First-principles data

1. amorphous SiO2 with 4.1 OH/nm², trimethylaluminium adsorbed on a full inhibitor layer of acetic acid (bound by AcOH + OH* → C2H3O2* + H2O; 3.4 per nm²), 1.45 nm² cell, gas at 10 Pa: transition-state theory on HSE06-D3(BJ)//r2SCAN+rVV10 (remark: not checked against measurements; one patch of a glass that a learned potential made; the slab has a lower form; with estimated vibrations) base-10 logarithm of the equilibrium fractional coverage of the intact adsorbate at 250 °C, without reactions -3.3